DFT results

Na2MoO4 (Cmcm), on the lattice of Na2CrO4; optB88-vdW; computed direct gap E_g,dir: 4.334 eV [lab value: unstrained Na2MoO4 (Fd-3m): optical gap 4.57 eV (absorption edge from [F(R)hv]^2 plot, UV-Vis diffuse reflectance)]
ordered Cd0.5Hg0.5O (P4/mmm), +0.75% uniaxial strain parallel to [100]; PBE; density of states within about 0.2 eV of the Fermi energy: 0.152 states/eV per atom; mean magnitude of the group velocity on the Fermi surface: 3.390 10⁵ m/s; E(ε) − E(0): 0.239 meV/atom; uniaxial stress σ (positive in tension): 0.707 GPa
GeHf2S8Zr (Pmm2), P = 4.5 GPa; PBEsol; cell volume per atom: 18.8 Å3/atom
Cl2Mg, 2D form, in the MgBr2 lattice; PBE; computed E_g: 5.58 eV
C8Si7Zr (P3m1); HSE06@PBE; computed E_g: 1.41 eV
AgNb (P4/nmm); PBE; density of states within about 0.2 eV of the Fermi energy: 0.799 states/eV per atom; mean magnitude of the group velocity on the Fermi surface: 4.007 10⁵ m/s
GeN2OSi (Cc), (001) in-plane biaxial strain of +3%, no out-of-plane cell relaxation; PBE0@PBE; computed E_g: 5.33 eV
Cu7InO4 (P2/m); PBE+U; m_e*: 0.33 m_0